Calculated properties

When a defect pair of a Ga monovacancy and Ga-site Ca (V(Ga)–Ca(Ga)) in β-Ga2O3 (on two Ga sites with 4 and 6 O neighbours (mean bond lengths 1.84 and 2.00 Å, respectively), total moment 2 μB at q = +2 and 1 μB at q = +1, metastable geometry at q = +2 and +1) is calculated with DD-r2SCAN (remark: one charge is never the lowest (negative U); the same atoms are lower as another defect; may be a broken-symmetry spin state; the host also self-traps holes; such values missed their lab check), the vertical absorption energy for exciting a valence band electron to the defect at charge +2 is 2.25 eV. We ran HSE06 ΔSCF on r2SCAN geometries on a defect pair of Si-site Sc and Si-site Be (Sc(Si)–Be(Si)) in 4H-SiC (4H polytype, charge -1, on the Si site with 4 C at 1.88 to 1.89 Å, atom: Be with 4 C at 1.77 to 2.08 Å, part of the defect) (remark: such values missed their lab check, which had only other elements; HSE06 may give another structure) and found that its Be 1s core-level shift with respect to Be_Si in the -2 charge state is 0.81 eV. We ran PBEsol on r2SCAN geometries on Sb diffusing by the vacancy mechanism in Pd2Si (space group P-62m, hexagonal) (substituting for Pd, as a complex with a vacant Pd site) (remark: not checked against measurements; the host rearranges differently round the pair and the lone vacancy) and found that its impurity–vacancy binding energy (positive if attractive) is 0.47 eV. When Hhfac adsorbed on Ir(100) (Hhfac: hexafluoroacetylacetone (enol)) is calculated with detailed balance with unit sticking on r2SCAN+rVV10//rev-vdW-DF2 (remark: the same calculation in rev-vdW-DF2 missed its lab check on binding energies), the log10 k_des(200 °C) in s⁻¹ is -12.7, the log10 k_des(300 °C) in s⁻¹ is -7.1 and the log10 k_des(400 °C) in s⁻¹ is -3.2. We ran DD-PBE0 on HSE06 geometries on a defect pair of interstitial Li and Hf-site Sc (Li(i)–Sc(Hf)) in monoclinic HfO2 (charge +1, spin 1/2, about C1 symmetry, nucleus: Sc with 7 O at 2.04 to 2.27 Å and 1 Li at 2.43 Å, part of the defect, 2.19 Å from the atom with the most spin) (remark: transition-metal guests' couplings missed their lab check) and found that its a_iso(⁴⁵Sc) is -9.46 MHz and its axial ⁴⁵Sc HFC parameter b (A∥ = A_iso + 2b) is 0.52 MHz. When an added yttrium atom in amorphous SiOₓ at x = 1.5 (net charge +1, Fermi energy at midgap, cell average over ground-state sites) is calculated with HSE06 on r2SCAN geometries (remark: not checked against measurements; the glass is a bond-switching model; the glass settled further in some cells), the E_sol (ref. free Y atom) is -3.92 eV. We ran r2SCAN meta-GGA on an O atom (bonded to 3 In; 3.10 Å from the defect) at an O vacancy holding one H (charge +1; as H on metal; the missing O was bonded to 1 In, 1 Ga and 1 Zn; nearest metals Ga at 1.7 Å, In at 2.3 Å, Zn at 2.4 Å, In at 3.3 Å and Zn at 3.3 Å) in amorphous InGaZnO_x (In/Ga/Zn molar ratio 2/1/2) (remark: such values missed their lab check; a learned potential made the glass) and found that its C_Q(¹⁷O) is 4.19 MHz and its quadrupolar asymmetry parameter ηQ is 0.71. When N_O with added H near the a-Al2O3/a-InGa3Zn2O8 interface (at a depth of 6.3 Å in amorphous InGa3Zn2O8 from interface 1) is calculated with HSE06 hybrid DFT (remark: one site in one model; includes a wider rearrangement of the stack; an unsure charge correction; not checked against measurements), the energy gain on capture of a free H atom (positive if bound) without change of the charge state +3 is 1.75 eV.